Simulation summary

PET-MAD-S 1.6 (machine-learned potential) run on ZnHg2Te3 [I-4m2] finished: lowest optical phonon frequency at Γ (imaginary shown as negative) = 22.25 cm⁻¹, isotropic average of the lattice thermal conductivity tensor at 300 K = 1.331 W m-1 K-1, in-plane (⊥ c) lattice thermal conductivity at 300 K = 1.505 W m-1 K-1, lattice thermal conductivity in the c direction at 300 K = 0.983 W m-1 K-1, isotopically pure lattice thermal conductivity κ_pure at 300 K, averaged over x, y and z = 1.342 W m-1 K-1
DFT (r2SCAN) run on ZnCd2O3 [Cc] finished: calculated band-gap energy = 0.22 eV